rev-vdW-DF2 on r2SCAN+rVV10 geometries predicts that the reaction Si-C + HCl → Si-Cl + H-C of one molecule with one Si-C bond in amorphous silicon oxycarbide with 9% C and no H (modelled as Si42C10O64) (at one 1.89 Å bond picked as typical, with the attacked Si bonded to 2 O and 2 C, and the leaving C to 4 Si at angles of 84°, 103° and 112° to the bond) (remark: not checked against measurements; the glass is a bond-switching model) has a pre-reactive complex energy relative to the separated reactants (free molecule and empty glass) of 1.54 eV. r2SCAN+rVV10 gives the reaction H2(g) + Cl* → H* + HCl(g) (exchange with a surface group; the molecule's H atom bonds to the surface group's Cl atom, and the rest of the molecule stays on the surface) at a surface In atom at the trench's edge on β2(2×4) InAs (001) slab with an otherwise bare surface (neighbouring As atom carrying H, lateral cell area 2.96 nm²) (remark: not checked against measurements) a ΔE_ads before reaction (negative if bound) of -0.07 eV, a reaction energy ΔE, separated reactants → separated products of 1.25 eV, an energy of the adsorbed products relative to the separated reactants, before desorption of 0.94 eV and a desorption energy of the volatile product of 0.32 eV. PBE0-D3(BJ)//ωB97X-D3(BJ) predicts that gaseous Sc(NH2)(NEtMe)2 (name: amidobis(ethylmethylamido)scandium) (remark: not checked against measurements) has a vertical IE of 7.19 eV, an adiabatic ionisation potential (AIP) for forming the rearranged cation of 6.68 eV, an AEA of 0.25 eV and a vertical photodetachment energy of the anion of 0.51 eV. HSE06 predicts that W on In's site near the interface of amorphous HfO2 on amorphous In3GaZn2O8 (0.7 Å into the amorphous In3GaZn2O8 from interface 2, at a site bonded to 6 O) (remark: one site in one model; this method missed its lab check) has an isotropic HFCC (183W) of the atom with the largest spin population, charge state +2 of -46.2 MHz. r2SCAN predicts that one impact of a neutral 25 eV Ar atom on a-SiO2 with surface Si–CH3 groups (4.1 nm⁻²) (normal incidence, impact parameter 1.54 Å to O (3.2 Å below the top) and 1.40 Å to another O (5.8 Å below the top), slab at 0 K, at the instant of peak force on the projectile) (remark: not checked against measurements; one trajectory, not a mean; a learned potential made the glass) has a potential energy referenced to the undisturbed surface and a distant projectile of 14.67 eV. harmonic transition-state theory on r2SCAN+rVV10//rev-vdW-DF2 predicts that CH2C(a) → CHC(a) + H(a) on Al-terminated Al3Ti(110) predosed to a coverage of 10.7 C atoms/nm² (surface cell area 1.4 nm²) (remark: the same calculation in rev-vdW-DF2 missed its lab check on clean surfaces' barriers; the surface itself rearranges; the layer rearranges into a higher form than its reference, and a lower one may exist; the layer rearranges into a lower form than its reference; the layer has a lower arrangement that the search missed; counts from the reactant's rearranged layer; may include a further rebuilding of the surface) has a log10 of the reverse reaction rate per site in s⁻¹ at unit coverages and 300 °C of 4.2. LDA on PBEsol geometries predicts that randomly placed Ta atoms on Al sites in NiAl (space group Pm-3m) (11.8 per 100 lattice sites, or 24% of the Al sites, begun with parallel moments) has a Fermi-level DOS per atom of 0.55 states/(eV atom). ωB97M-V/SMD//B3LYP-D4 gives Si nitride Si-N scission by H3PO4 (Si(NH2)2(OH)-NHSiH3 cluster, aqueous phase) (2 additional explicit water molecules, 1 M etchant, associative mechanism) (remark: this method missed its lab check; probably overstates the barrier, as another protonated group would leave first; another path, with a much lower barrier, may be taken instead; ωB97M-V's Si-N barriers are far below those from measured etch rates) a gas-phase electronic contribution to ΔG‡ at 25 °C of 28.6 kJ mol⁻¹, a solvation part of ΔG_act (continuum model, T = 25 °C) of 27.2 kJ mol⁻¹, a ΔZPVE term in ΔG‡ (25 °C) of -14.1 kJ mol⁻¹, a thermal correction to ΔH‡ at 25 °C (ZPE not included) of -3.7 kJ mol⁻¹ and an entropic contribution (−TΔS‡) to the Gibbs free energy of activation at 25 °C of 8.1 kJ mol⁻¹. r2SCAN on HSE06 geometries gives S on O's site in HfZrO4 (space group Pc) (polar orthorhombic phase, Hf and Zr in alternate (001) planes, charge -1, spin 1/2, on the O site with 1 Hf and 2 Zr at a mean 2.11 Å, about C1 symmetry, nucleus: Zr with 7 O at 2.09 to 2.22 Å, 3.19 Å from the atom with the most spin) (remark: hardly checked against measurements for such a metal; the orbital term is left out, and may be large; the isotropic part lacks core polarization; in a test radical the isotropic part was over 25% off the all-electron value) a ⁹¹Zr dipolar hyperfine term T (A∥ = a_iso + 2T) of -5.84 MHz. RPBE//rev-vdW-DF2 gives SiH3SiH2SiH2 adsorbed on Si-terminated CoSi2(111) precovered with 1.3 iPr-amd per nm² (1.49 nm² cell, iPr-amd: N,N'-diisopropylacetamidinate) (remark: the same calculation in rev-vdW-DF2 missed its lab check on clean surfaces) a ΔE_f [SiH4(g)/H2(g) reference] of 1.12 eV. PBEsol ΔSCF on r2SCAN+rVV10 geometries gives a Cl atom (bonded to In of the surface) of reacted Si2Cl6 (split into Cl5Si2 (on P) and Cl (on In)) on pristine InP(110) (surface coverage 0.68 nm⁻²) (remark: not checked against measurements; other products may be lower) a Cl 2p3/2 binding energy minus that of Cl bonded to Si in gaseous Si2Cl6 of -3.78 eV. r2SCAN gives Pca2₁ Hf0.5Zr0.5O2 with Ca on 3.12% and Ta on 6.25% of the cation sites (σ = 0, Zr15Hf14Ta2CaO64 SQS (one configuration), monodomain, direction 1 = longest axis, direction 3 = +P defined from the fluorite structure) (remark: not checked against measurements) a stiffness matrix element C11 of 357 GPa, a stiffness matrix element C22 of 392 GPa, a stiffness matrix element C33 of 385 GPa, a stiffness matrix element C23 of 127 GPa, a stiffness matrix element C13 of 104 GPa and a stiffness matrix element C12 of 137 GPa. harmonic transition-state theory on r2SCAN+rVV10//rev-vdW-DF2 predicts that the reaction Co(iPr-dad)2* → Co(CH3CH(CH3)NCHCNCH(CH3)CH3)(iPr-dad)* + H* on Co/Si-terminated CoSi(100) precovered with 20.5 Co per nm² (1.56 nm² cell, iPr-dad: 1,4-diisopropyl-1,4-diazabutadiene) (remark: the same calculation in rev-vdW-DF2 missed its lab check on clean surfaces' barriers; the energy of spin polarization is rev-vdW-DF2's; the surface itself rearranges; DFT didn't follow the whole path; the slab's lower magnetic state isn't used; may be too fast, as any rise to the separated fragments isn't counted; may be off by tenths of an eV, from the treatment of spin) has a log10(k_1/s⁻¹), forward step, T = 200 °C of 9.0, a log10(k_1/s⁻¹), forward step, T = 300 °C of 9.6 and a log10(k_1/s⁻¹), forward step, T = 400 °C of 10.1. HSE06-D3(BJ)//r2SCAN+rVV10 predicts that the reaction O-H* + AlCl3 → O-AlCl2* + HCl (first ligand exchange) on hydroxylated monoclinic HfO2(-111), with 2.3 terminal OH, 2.3 bridging OH and 2.3 H2O per nm² (1.31 nm² supercell) (remark: not checked against measurements; includes a rearrangement of the surface; other bonds change too) has a pre-reaction adsorption energy (negative = energetically favorable) of -3.19 eV. r2SCAN ΔSCF on r2SCAN+rVV10 geometries gives a C atom (in C8H22N2Si; bonded to 3 H and C; C-C 1.53 Å) of reacted SiH2(NHtBu)2 (turned into C8H23N2Si (with H from the slab, on Ru)) on Ru(0001) with one fcc-bound H atom per top-layer Ru atom (surface coverage 0.63 nm⁻²) (remark: not checked against measurements; other products may be lower; the hole is probably overscreened in this small cell) a core-level C 1s binding-energy shift (relative to C bonded to 3 H and C in gaseous SiH2(NHtBu)2, after adding the adsorbate-free surface's work function) of -0.45 eV and a final-state (screening) part of the C 1s shift (relative to C bonded to 3 H and C in gaseous SiH2(NHtBu)2, after adding the adsorbate-free surface's work function) of -1.63 eV. r2SCAN-D4//ωB97X-D3(BJ) gives gas-phase electron-impact dissociative ionization of NbF5·THF to neutral NbF4·THF + F⁺, with 2 electrons outgoing (thf: tetrahydrofuran) (remark: not checked against measurements) a thermochemical reaction threshold ΔE(0 K) of 23.21 eV. PBEsol on HSE06 geometries predicts that Os on C's site in C (space group Fd-3m) (charge -1, spin 1/2, about C3v symmetry, nucleus: Os with 12 C at 1.82 to 2.59 Å, part of the defect and with the most spin) (remark: transition-metal guests' couplings missed their lab check; the orbital term is left out, and may be large; the isotropic part lacks core polarization) has a ¹⁸⁹Os anisotropic hyperfine parameter b (A_∥ = a + 2b) of 131 MHz. LAK on r2SCAN geometries predicts that a Ga atom (with a share of the trapped electrons; neighbours O at 1.83, 1.85 and 1.85 Å; nearest metal In at 2.79 Å; 1.63 Å from the defect) at an O vacancy with one H 4.3 Å away (charge -1; as H on metal; the missing O was bonded to 1 In and 2 Ga; the metals nearest to the vacant site are Ga at 1.6 Å, Ga at 1.7 Å, In at 1.8 Å, Ga at 2.7 Å and Ga at 4.2 Å) in amorphous ternary oxide containing indium and gallium in a mole ratio of 1 to 1 (remark: such values missed their lab check; a learned potential made the glass; metals trap two of the electrons, and in HSE06 such forms are almost never as stable as charge +1; the sign means little, as η is near 1) has a nuclear quadrupole coupling constant C_Q of ⁷¹Ga of 11.1 MHz and a quadrupole asymmetry parameter η of 0.97. r2SCAN on HSE06 geometries predicts that the vacancy-Y pair (Vac_N–Y_Al) in wurtzite aluminum nitride (charge 0, spin 1/2, about Cs symmetry, nucleus: N with 4 Al at 1.87 to 1.90 Å, 3.68 Å from the atom with the most spin, mean of 2 alike) (remark: the sign means little, as η is near 1) has a ¹⁴N nuclear quadrupole coupling constant of -0.13 MHz. HSE06 on r2SCAN geometries predicts that an O atom (bonded to 4 In; 3.99 Å from the defect) at interstitial H (charge -1; as a hydroxyl; nearest metals Zn at 2.5 Å, Zn at 2.5 Å, In at 2.6 Å, In at 2.9 Å and In at 3.1 Å) in amorphous In-Zn oxide (In:Zn = 1:1) (remark: such values missed their lab check; a learned potential made the glass; it may ionize in a larger cell; metals trap two of the electrons, and in HSE06 such forms are almost never as stable as charge +1; includes a lasting rearrangement of the glass; the sign means little, as η is near 1) has a NQCC C_Q for ¹⁷O of -3.35 MHz. collision-limit rate theory on PBE0-D3(BJ)//ωB97X-D3(BJ) gives the gas-phase protolysis Sc(acac)3 + CH3OH → Sc(CH3O)(acac)2 + Hacac (Hacac: acetylacetone (enol), acac: acetylacetonate) (remark: the same calculation in ωB97M-V missed its lab check on rates; no saddle was found, and the real rate may be far lower) a base-10 logarithm of an upper limit to the limiting high-pressure rate constant k_∞ in cm³ molecule⁻¹ s⁻¹ at 100 °C of -17.2, a base-10 logarithm of an upper limit to the limiting high-pressure rate constant k_∞ in cm³ molecule⁻¹ s⁻¹ at 200 °C of -15.2, a base-10 logarithm of an upper limit to the limiting high-pressure rate constant k_∞ in cm³ molecule⁻¹ s⁻¹ at 300 °C of -13.9 and a base-10 logarithm of an upper limit to the limiting high-pressure rate constant k_∞ in cm³ molecule⁻¹ s⁻¹ at 400 °C of -13.0. RPBE on rescaled r2SCAN geometries predicts that a freestanding 1.08-nm-thick (0001)-oriented thin film of osmium (space group P63/mmc, No. 194) (5 atomic planes, ordered array of 7.7 F adatoms per nm² on the upper surface, at 300 K, current flow in the [11-20] direction) (remark: not checked against measurements) has a ballistic electrical conductance per unit transverse length of 15.2 G₀/nm, a conductance per unit cross-section in the ballistic limit of 1.08 ×10¹⁵ S/m², a (G_bal/A)/(G_bal/A)_bulk of 0.925, a conductivity relative to bulk at the same constant relaxation time of 0.669 and a ballistic conductance relative to the clean film along the same crystal direction of 0.695. r2SCAN gives an In atom (bonded to 6 O and 1 H; to 6 O without the defect; 1.98 Å from the defect) at interstitial H (charge -1; as H on metal; nearest metals In at 1.9 Å, In at 2.0 Å, In at 2.9 Å, Zn at 3.1 Å and Zn at 3.4 Å) in amorphous ternary oxide containing indium and zinc in a mole ratio of 5 to 1 (remark: not checked against measurements; a learned potential made the glass; usually not the lowest form at this charge; without the cell's charged background, about 0.2 eV higher per unit of positive charge; with the core hole its sign may differ) an In 1s binding energy shift without final-state effects, relative to the In average in the defect-free film of 0.47 eV and an initial-state In 1s core-level shift (CLS) from the same atom's binding energy in the pristine structure of 0.46 eV. r2SCAN ΔSCF gives a metal with a share of the trapped electrons at interstitial H (charge -1; with two electrons trapped on metals) in amorphous ternary oxide containing gallium and zinc in a mole ratio of 2 to 1 (remark: not checked against measurements; a learned potential made the glass; without the cell's charged background, about 0.2 eV higher per unit of positive charge; some sites aren't minima in HSE06; most sites include a lasting rearrangement of the glass) an average Ga 2p binding energy shift for 39 sites occupied by Ga, with respect to the Ga average in the defect-free film of -0.51 eV, a Ga 2p CLS (min. of 39 Ga sites, site BE minus average Ga BE in the defect-free film) of -1.05 eV, a XPS binding-energy shift of Ga 2p from the gallium average in the defect-free film (highest value among 39 sites where the probed atom is Ga) of 0.01 eV, a Ga 2p ⟨ΔE_b⟩ over the 34 sites with bonds to 3 O (zero at the mean Ga binding energy of the film without defects) of -0.52 eV and a Ga 2p ⟨ΔE_b⟩ over the 3 sites with bonds to 4 O (zero at the mean Ga binding energy of the film without defects) of -0.42 eV. ωB97M-V/SMD//B3LYP-D4 predicts that the third transition state in the aqueous cleavage of the Si-Si bond of SiHF-Si on an edge of a ten-atom cage cut from silicon and capped with H, as on a (100) face (a cluster model of silicon) by F⁻ with NH4⁺ (3 further explicit waters, etchant at 1 mol/L, its parts already together, associative path; at this point: Si-O forms) has an IAO charge on the central Si atom of 1.34 e, a charge of the departing Si atom in the intrinsic atomic orbital basis of -0.42 e and a Wiberg bond index (WBI) for the incipient Si–O bond of 0.19. rev-vdW-DF2 gives Mn diffusion along the coherent interface of Cu(111) with two sheets of h-BN (surface cell ratio 1:1, misorientation 0°, ε1 = 0.7% and ε2 = 0.7% in BN) (remark: the same calculation in r2SCAN missed its lab check; an idealized interface) an E_m of the substitutional Mn–Cu vacancy pair along [-101] of 0.66 eV, an E_m of the substitutional Mn–Cu vacancy pair along [1-21] of 0.66 eV, an E_m^[-101] (Mn interstitial/interstitialcy) of 0.45 eV and an E_m^[1-21] (Mn interstitial/interstitialcy) of 0.45 eV. HSE06 on r2SCAN geometries predicts that a Zn atom (neighbours O at 1.94, 1.95, 1.99 and 2.00 Å; nearest metal Zn at 2.78 Å; 6.76 Å from the defect) at an O vacancy holding one H (charge 0; as H on metal; the missing O was bonded to 2 In and 2 Zn; nearest metals Zn at 1.8 Å, Zn at 2.1 Å, In at 2.5 Å, In at 2.8 Å and In at 3.1 Å) in amorphous ternary oxide containing indium and zinc in a mole ratio of 2 to 1 (remark: not checked against measurements; a learned potential made the glass; it may ionize in a larger cell; the isotropic part lacks core polarization; this form is never the stable one in HSE06) has a ⁶⁷Zn Fermi contact coupling constant of 21.6 MHz, a principal ⁶⁷Zn HFCC (smallest in magnitude) of 20.2 MHz, a principal ⁶⁷Zn HFCC (middle in magnitude) of 20.6 MHz and a largest-magnitude principal value of the ⁶⁷Zn hyperfine tensor of 24.0 MHz. HSE06 gives Ca replacing Al (Ca_Al) in zinc-blende aluminum antimonide a shortest Ca–Sb bond length, q = 0 of 2.94 Å, an off-centre displacement of the Ca atom at charge 0 of 0.81 Å, a shortest Ca–Sb bond length, q = -1 of 2.88 Å and an off-centre displacement of the Ca atom at charge -1 of 0.21 Å. r2SCAN+rVV10 gives polar orthorhombic (Pca21) ZrO2 with Y on 3.12% of the cation sites and Cl on 1.56% of the anion sites (stress-free, one quasi-random Zr31YO63Cl cell, lowest unconstrained path found for polarization reversal in 32 formula units) a V‡ per cation site of 34.41 Å3 and a calculated bandgap (at the transition state) of 4.41 eV. PBEsol predicts that the H-Cl pair (H_i–Cl_Se) in 2H-tungsten diselenide (2H polytype, at the measured lattice, charge 0, Cs symmetry, local vibrational mode: the highest of 3, mainly a stretch of W-H) has a harmonic frequency ω of 2257 1/cm. HSE06 predicts that the Y-P pair (Y_Ge–P_Ge) in hexagonal germanium dioxide (charge +1, spin 1/2, about C1 symmetry, nucleus: Ge with 4 O at 1.73 to 1.81 Å, 1.81 Å from the atom with the most spin) (remark: a lower, rearranged state exists; the isotropic part lacks core polarization) has a smallest-magnitude principal value of the ⁷³Ge hyperfine tensor of 19.5 MHz, a germanium-73 hyperfine tensor eigenvalue with the middle absolute value of 19.6 MHz and a largest-magnitude principal value of the ⁷³Ge hyperfine tensor of 20.9 MHz. LAK on r2SCAN geometries predicts that cubic diamond (Fd-3m) with 3.12% substitution of C by As (dopant density 5.5×10²¹ cm⁻³) (regularly spaced neutral dopants, constrained to the pristine r2SCAN cell, no SO coupling) (remark: not checked against measurements) has a ΔE_V on doping (host-core aligned) of 0.012 eV, a VBM spectral weight of 95 %, a proportion of the VBM wavefunction residing on As of 5.0 %, a ΔE_C on doping (host-core aligned) of -0.371 eV, a spectral weight retained by the conduction band edge of 96 % and an atom-projected weight of As at the conduction band edge E_C of 14 %.